compound; symmetry; case; theory; remark; result
PrNi2B2C; I4/mmm; (100) surface, 7.2 Å film; PBEsol; -; specific surface energy 2.18 J/m²
tetragonal ZrVSi; P4/nmm, tetragonal; -; PBE; -; near-Fermi-level density of states (DOS, window half-width ≈ 0.4 eV) 0.552 states/eV per atom
tetragonal TiAu4; I4/m, tetragonal; (001) facet, 7.9 Å film; WC; doubtful: it includes the strain energy of another functional's geometry; specific surface energy 1.67 J/m²
tetragonal ordered InP0.8Sb0.2; I-4, tetragonal; neutral V_In center (next to 4 P), 30-atom cell, from the pure elements; PBE+D3(BJ); doubtful: it includes the strain energy of another functional's geometry; formation energy 3.98 eV